First-principles data

Compound; Case; Theory; Remark; Mean static electronic polarisability [Å^3]
gaseous InH3; name: indium trihydride; ωB97M-V without VV10//ωB97X-D3(BJ); not checked against measurements; 5.96